First-principles data

r2SCAN meta-GGA predicts that RbK2AuO (I212121) has a ΔHf of -0.80 eV/atom.
r2SCAN+rVV10 gives TlSi₉ (R-3m) (spin-unpolarized) a ΔHf of 0.05 eV/atom.
r2SCAN meta-GGA gives GaAl3N4 (I-42m) a bulk elastic modulus of 207 GPa.
r2SCAN meta-GGA gives CrZr₃₁O₁₅N₃₃ (P1) a theoretical minimum direct band gap of 0.80 eV.
r2SCAN+rVV10 predicts that RbNa3O2 (R-3m) has a bulk elastic modulus of 24 GPa.
r2SCAN meta-GGA predicts that LiSc₃O₄ (I4/mmm) has an atomic volume of 10.3 Å3/atom.
r2SCAN meta-GGA gives Na9W3SbS16 (P-4) a theoretical electronic band gap of 1.97 eV.
a fit to the RPA's screening (on r2SCAN's bands) gives tin monosulfide (Pca2₁) a range-separation parameter of 1.19 Å⁻¹.